Ga-Zn-O in the amorphous phase (Ga:Zn at. ratio 2:1), Zn atom (bonded to 4 O at 1.95 to 2.09 Å), non-defective cell, melt-quench realization 5 by r2SCAN with semicore states (remark: such values missed their lab check; a learned potential made the glass) -> ⁶⁷Zn quadrupolar coupling constant C_Q 22.5 MHz
reaction Ir(cod)(Cp)* → Ir(cyclo[CCHCHCHCH])(cod)* + H* on Ir(211) precovered with 5.5 H per nm², 1.82 nm² cell, cod: 1,5-cyclooctadiene by harmonic transition-state theory on RPBE//rev-vdW-DF2 (remark: an adsorbate's ring lies on the surface, and has nearly left its metal; the barrier may be far too high, as the path may not begin at the reactant's lowest pose; may be too fast, as any rise to the separated fragments isn't counted; the reactant is unbound in this method, so this means little) -> lg(k_fwd/s⁻¹) at 200 °C 8.8, lg(k_fwd/s⁻¹) at 300 °C 9.5, lg(k_fwd/s⁻¹) at 400 °C 10.0
Ir(cyclo[CCHCHCHCH]) adsorbed on Si-terminated IrSi(011) (axes b < a < c) precovered with 15.3 Si per nm², 1.57 nm² cell by RPBE//rev-vdW-DF2 (remark: the same calculation in rev-vdW-DF2 missed its lab check on clean surfaces; an adsorbed state may be short-lived; the layer is metastable) -> E_form (ref. Ir(s), CH4(g), H2(g)) 5.74 eV, E_ads − E_ads(clean surface), positive if weaker -1.17 eV
In-Zn-O in the amorphous phase (In:Zn at. ratio 2:1), In atom (bonded to 5 O; 2.00 Å from the defect) at an O vacancy (charge +2; the missing O was bonded to 3 In; nearest metals In at 2.0 Å, In at 2.0 Å, In at 2.2 Å, In at 3.4 Å and In at 3.4 Å) by LAK on r2SCAN geometries (remark: such values missed their lab check, which had only other elements; a learned potential made the glass) -> ¹¹⁵In quadrupolar coupling constant C_Q -184 MHz
thermal ALD of TiSi2 on Si/Ti-terminated C54-TiSi2(131) (axes a < b < c) from TiCpCl3, then Si3H8, doses: 10 Pa for 2 s then 100 Pa for 10 s, with 5 s purges by a mean-field microkinetic model on RPBE//rev-vdW-DF2 (worse than guessing on published processes) (remark: this model missed its lab check; the model has no sink for the precursor's carbon, so any that stays limits growth; saturation is unsure, as dense layers rebuild the surface; no growth of TiSi2, with solid SiC favoured; that may be false, as this functional puts deposition too far uphill) -> net Si loading per cycle at T = 100 °C 0.00 atoms/nm², net Ti loading per cycle at T = 100 °C 0.00 atoms/nm², net Si loading per cycle at T = 200 °C 0.00 atoms/nm², net Ti loading per cycle at T = 200 °C 0.00 atoms/nm²
oxygen vacancy near the interface of silicon (001) with HfSiO4, 0.8 Å into the amorphous HfSiO4 from interface 1, the upper (001) face of Si against HfSiO4, at a site bonded to 2 Si, Fermi level at the VBM of Si, against O2 molecules by HISS (remark: one site in one model; a nearby site is lower; a lower state of another sort isn't counted; not checked against measurements) -> defect formation energy in charge state +1 5.93 eV, defect formation energy in charge state 0 5.57 eV
wurtzite ZnO (space group P63mc), Pt on Zn's site, net spin 0 μB at charge 0 and 1 μB at charge -1, in a metastable form at charge 0 by HSE06 hybrid DFT (remark: from an extrapolated curve; such values missed their lab check) -> reorganization energy in charge state -1, from the optimized geometry of charge state 0 0.92 eV, mean number of phonons emitted (Huang–Rhys factor) on relaxing in charge state -1 from the charge 0 geometry 34
one Zn adatom at the A step of Ag(111), the step with a square microfacet by transition-state theory on RPBE with r2SCAN+rVV10's prefactor (remark: the same calculation in r2SCAN+rVV10 missed its lab check on barriers; only a scale, as the barrier is under 3 kT) -> downhill hop rate across the step edge, per path, 25 °C 2.6e+11 s⁻¹, downhill hop rate across the step edge, per path, 100 °C 4e+11 s⁻¹, downhill hop rate across the step edge, per path, 250 °C 6.4e+11 s⁻¹, downhill hop rate across the step edge, per path, 400 °C 8.3e+11 s⁻¹
gas-phase dissociation MoO2H(iPr-amd) → Mo(O)H(iPr-amd) + O, iPr-amd: N,N'-diisopropylacetamidinato by r2SCAN-D4//ωB97X-D3(BJ) (remark: not checked against measurements; a ground state's spin is unsure) -> bond cleavage energy at 0 K 6.58 eV
pristine aluminum (111) substrate, C atom (bonded to H and 2 C) of intact adsorbed hexafluoroacetylacetone (enol), surface coverage 0.91 nm⁻² by PBEsol ΔSCF on r2SCAN+rVV10 geometries (remark: not checked against measurements) -> core-level C 1s binding-energy shift (relative to C bonded to H and 2 C in gaseous Hhfac, after adding the adsorbate-free surface's work function) -3.12 eV
tetragonal Ta4N5 (space group I4/m, no. 87), V_Ta–O complex, 3 Ta and 1 N around the O atom, N of the host moved out of lattice position by r2SCAN meta-GGA -> nearest O–Ta separation 2.03 Å, nearest O–N separation 2.56 Å, distance from O to the nearest ideal N lattice site (vacant) 0.31 Å, separation between the oxygen atom and the closest vacant tantalum lattice site 2.4 Å
the reaction RuCp2* → Ru(Cp)* + (Cp)* on Ru(10-15) precovered with 1.8 (Cp) per nm², 1.69 nm² cell by rev-vdW-DF2 (remark: this method missed its lab check on clean surfaces' barriers; it binds differently on the clean surface) -> change in apparent activation energy relative to the clean surface, both measured from the gas phase 0.92 eV
Mo/o-Hf0.5Zr0.5O2/Mo stack in short circuit ((001)-oriented Pca2_1 film, (110)-oriented metal), 8 cation planes thick, ordered alloy, bcc Mo strained to fit the film, abrupt single-domain model, polarization counted from cubic fluorite, with Sr in place of all the outermost cations and 1 O removed for each outermost cation at its top interface, at the bottom electrode by RPBE on r2SCAN+rVV10 geometries (remark: the same calculation in r2SCAN+rVV10 missed its lab check; includes any change in the interface's bonding) -> electron barrier with polarization pointing away from the electrode minus that with it pointing toward the electrode 0.39 eV
gaseous TaF4(SMe), name: tetrafluoro(methanethiolato)tantalum by binary-encounter-Bethe (BEB) theory on G0W0 levels//ωB97X-D3(BJ) (remark: not checked against measurements) -> total cross section for ionization by electron impact at 12 eV 0.296 Å², total cross section for ionization by electron impact at 15 eV 1.12 Å², total cross section for ionization by electron impact at 20 eV 3.84 Å², total cross section for ionization by electron impact at 30 eV 8.53 Å², total cross section for ionization by electron impact at 50 eV 12.9 Å², total cross section for ionization by electron impact at 70 eV 14.4 Å²
zinc-blende InP (space group F-43m), Se on P's site next to a vacancy of P, charge +1, spin 1/2, about C1 symmetry, nucleus: In with 3 P at 2.56 to 2.62 Å and 1 In at 3.29 Å, 4.1 Å from the atom with the most spin by HSE06 hybrid DFT (remark: this charge is never the stable one; the isotropic part lacks core polarization) -> smallest-magnitude principal value of the ¹¹⁵In hyperfine tensor 1424 MHz, principal ¹¹⁵In hyperfine coupling constant of intermediate magnitude 1432 MHz, A(¹¹⁵In) principal value (largest in magnitude) 1594 MHz
Sb in place of one Si atom in the top plane of the Ni/Si-terminated NiSi(010) surface, axes b < a < c by r2SCAN+rVV10 on rescaled rev-vdW-DF2 geometries (remark: the same calculation in rev-vdW-DF2 missed its lab check on pure metals) -> substitutional incorporation energy (Sb source: gaseous SbH3 minus 3/2 H2, Si sink: crystalline Si) -2.06 eV, segregation energy E_seg with respect to the same type of site at a depth of 5.0 Å (negative if this site is favoured) -2.30 eV
Mo/o-ZrO2/Mo stack in short circuit ((001)-oriented Pca2_1 film, (110)-oriented metal), 8 cation planes thick, bcc Mo strained to fit the film, abrupt single-domain model, polarization counted from cubic fluorite, with 1/2 O removed for each outermost cation at its top interface, polarized toward the top interface by r2SCAN+rVV10 (remark: not checked against measurements) -> change in electron barrier height at the top interface relative to the stoichiometric interface -0.35 eV
layer of (100)-oriented o-Hf0.5Zr0.5O2 with an amorphous SiO2 underlayer, O atom (bonded to 2 Si at 1.65 to 1.86 Å, 1 La at 2.46 Å and 1 Hf at 2.58 Å; bonded to the added La; 0.5 Å into the amorphous SiO2 from the interface) at an O vacancy with 2 La in place of Hf and Zr beside it (charge -2; 0.8 Å into the orthorhombic Hf0.5Zr0.5O2 from the interface) in a stack by HSE06 ΔSCF (remark: atoms' shifts narrowly missed their lab check; one small model of the interface; the alloy is an ordered stand-in; includes this model's interface dipole) -> O 1s core-level shift from the average line within undefected orthorhombic-phase Hf0.5Zr0.5O2 0.84 eV
amorphous InGaZnO_x (In/Ga/Zn molar ratio 3/2/1), O atom (bonded to 2 In and 1 Ga; 2.75 Å from the defect) at an O vacancy with one H 2.4 Å away (charge -1; as H on metal; the missing O was bonded to 1 In, 1 Ga and 2 Zn; the metals nearest to the vacant site are In at 1.7 Å, In at 1.9 Å, Ga at 2.5 Å, In at 2.5 Å and In at 3.4 Å) by r2SCAN meta-GGA (remark: not checked against measurements; a learned potential made the glass; it may ionize in a larger cell; metals trap two of the electrons, and in HSE06 such forms are almost never as stable as charge +1; without the cell's charged background, about 0.2 eV higher per unit of positive charge; with the core hole its sign may differ) -> initial-state contribution to the O 1s binding energy shift from the average over O atoms in the defect-free film 0.30 eV, initial-state O 1s core-level binding energy shift relative to the same atom in the defect-free structure -0.03 eV
hydroxylated α-Al2O3(0001), with 15.3 bridging OH per nm², C atom (in a molecule with no bond to the surface; bonded to H, O and C) of intact adsorbed benzaldehyde, coverage 0.73 per nm² by r2SCAN+rVV10 -> carbon–hydrogen bond length 1.11 Å, carbon–oxygen bond length 1.22 Å, C–C bond length 1.47 Å, height z (z = 0 at the top heavy atom of the adsorbate-free surface) 2.6 Å
(0001) surface of β-Si3N4 with 6.0 F/nm² and 6.0 NH/nm², Zr atom (bonded to 4 Cl, and to F of the surface) of intact adsorbed ZrCl4, surface coverage 0.67 nm⁻² by r2SCAN on r2SCAN+rVV10 geometries -> ground-state q_Bader(Zr) 2.37 e
Si vacancy defect near the (001) Si/Al2O3 interface, 0.4 Å into the Si from interface 2, the lower (001) face of Si against Al2O3, at a site bonded to 2 O + 2 Si by TASK (remark: one site in one model; includes a wider rearrangement of the stack; not converged with the cell's size; the same calculation in HSE06 missed its lab check) -> energy of the 0/-1 charge transition level above the valence-band maximum of silicon 0.26 eV, energy of the -1/-2 charge transition level above the valence-band maximum of silicon 0.69 eV
missing W atom near the interface between an amorphous HfO2 overlayer and monolayer WSe2, 3.2 Å inside the 1L-WSe2 from interface 1, site with 6 bonds to Se by TASK (remark: one site in one model; one charge is only metastable; the carrier is trapped on other atoms nearby; the defect moves or rebonds away from this site; the same calculation in HSE06 missed its lab check) -> trap level E_t(0/-1) measured from E_V of the WSe2 monolayer -0.21 eV
antipolar orthorhombic (Pbca) HfO2 with Y on 6.25% of the cation sites and compensating vacancies on 1.56% of the O sites, clamped to the polar phase's (001) plane at -3% biaxial strain, in its own lowest orientation, one quasi-random Hf30Y2O63 cell by r2SCAN+rVV10 -> average volume per cation 32.84 Å3, half the trace of the in-plane stress tensor (tensile positive) -4.3 GPa